DFT results

1. Pca2_1 ZrO2 (001) slab in vacuum (6 cation layers), polar axis [001], 1 HCl added to each side of the 27 Å² surface cell, positive and negative refer to the as-cut polarization: r2SCAN on r2SCAN+rVV10 geometries (remark: not checked against measurements; the film left that phase as it relaxed, and what it became depends on the search; rough, as the bare film leaves this phase) [E(slab + n HCl) − E(bare slab) − n E(HCl)]/n -1.901 eV